Calculated properties

protonolysis reaction WHCl5(g) + H2(g) → WH2Cl4(g) + HCl(g); r²SCAN-D4//ωB97X-D3(BJ) (remark: the same calculation in ωB97M-V missed its lab check on transition metals' reaction enthalpies); ΔH_rxn at 298 K 35.5 kJ mol⁻¹
gas-phase Hhfac-elimination reaction Ir(hfac)(CO)2 + HCOOH → Ir(HCOO)(CO)2 + Hhfac, Hhfac: hexafluoroacetylacetone (enol), hfac: hexafluoroacetylacetonate; ωB97M-V//ωB97X-D3(BJ) (remark: this method missed its lab check on transition metals' reaction enthalpies); ΔH_rxn at 298 K 52.3 kJ mol⁻¹; Gibbs free energy of the products relative to the reactants at 100 °C and 1 bar 46.3 kJ mol⁻¹; Gibbs free energy of the products relative to the reactants at 200 °C and 1 bar 44.1 kJ mol⁻¹; Gibbs free energy of the products relative to the reactants at 300 °C and 1 bar 41.8 kJ mol⁻¹; Gibbs free energy of the products relative to the reactants at 400 °C and 1 bar 39.4 kJ mol⁻¹